According to PET-MAD (a learned potential), a Σ17(223) copper grain boundary with the atoms at its large-volume site and its small-volume site removed has an E_seg per defect of -1.18 eV and an excess volume per unit area of 0.102 Å.

At the PET-MAD (a learned potential) level, a Σ5(310) GB in Cu with C substituted at the compressed site shows an E_seg per defect of 0.0091 eV, a grain boundary energy per unit area of 0.953 J/m2 and an excess volume per unit area of 0.463 Å.

At the r2SCAN (VASP, on a learned potential's structure, coarse mesh) level, the W Σ17(530) GB with interstitial F (site 1), interstitial S (site 3) and a tight-site vacancy shows an E_seg per defect of -3.16 eV and a grain boundary energy per unit area of -0.463 J/m2.

At the PET-MAD (a learned potential) level, a Σ13(510) CSL boundary in Cu with solute S placed interstitially at site no. 1 shows an E_seg per defect of -0.552 eV and an excess volume per unit area of 0.674 Å.

According to PET-MAD (a learned potential), the (110) twist grain boundary (Σ = 3) of Mo with S inserted interstitially in cavity 2 has an E_seg per defect of -0.000781 eV and an excess volume per unit area of 0.627 Å.

According to PET-MAD (a learned potential), a Σ5(210) Ir grain boundary with P at interstitial sites 1 and 2 has an E_seg per defect of -1.24 eV and an excess volume per unit area of 1.78 Å.

At the PET-MAD (a learned potential) level, a (10-13) grain boundary in Ru with C at interstitial site 1 and a vacancy at the compressed site shows an E_seg per defect of -0.575 eV, a grain boundary energy per unit area of 1.42 J/m2 and an excess volume per unit area of 0.765 Å.

At the PET-MAD (a learned potential, grain ang: 16, relaxed ang: 11) level, the W Σ7(123) GB co-doped with O (interstitial site 1) and Si (loose substitutional site) shows an E_seg per defect of -1.94 eV and an excess volume per unit area of 1.30 Å.

At the PET-MAD (a learned potential) level, the ruthenium (10-12) grain boundary containing interstitial sulfur (site 1) and interstitial oxygen (site 3) shows an E_seg per defect of -1.35 eV and an excess volume per unit area of 1.19 Å.

According to PET-OMATPES (a learned potential), a Σ13(510) grain boundary in Co, second form, with S in hole 1 and B in hole 2 has an E_seg per defect of -1.76 eV, a grain boundary energy per unit area of -0.23 J/m2 and an excess volume per unit area of 0.527 Å.

According to PET-MAD (a learned potential), a Σ5(210) grain boundary in Rh with C in hole 1 has an E_seg per defect of -0.319 eV, a grain boundary energy per unit area of 1.05 J/m2 and an excess volume per unit area of 0.542 Å.

According to PET-MAD (a learned potential), a (20-23) GB in Ru with S occupying interstitial site 3 and C substituting for Ru at the expanded site has an E_seg per defect of -0.477 eV, a grain boundary energy per unit area of 1.02 J/m2 and an excess volume per unit area of 0.911 Å.

According to PET-MAD (a learned potential), a Σ19(331) grain boundary in Rh with P in hole 1 has an E_seg per defect of -1.81 eV, a grain boundary energy per unit area of -0.626 J/m2 and an excess volume per unit area of 0.752 Å.

According to DFT-r2SCAN, the Ir Σ5(100) twist GB with Cl substituting for Ir at the loose site has an E_seg per defect of -1.63 eV, a grain boundary energy per unit area of 0.729 J/m2, an excess volume per unit area of 0.751 Å and a GB resistance-area product (RA) of 0.7301 fΩ m².

According to PET-MAD (a learned potential), the Σ13(510) boundary of Cu with O segregated to both the spacious and the compact substitutional site has an E_seg per defect of -0.807 eV and an excess volume per unit area of 1.01 Å.

At the DFT-r2SCAN level, the Mo Σ9(114) GB with O segregated to the spacious substitutional site shows an E_seg per defect of -2.56 eV, a grain boundary energy per unit area of 0.168 J/m2 and an excess volume per unit area of 0.530 Å.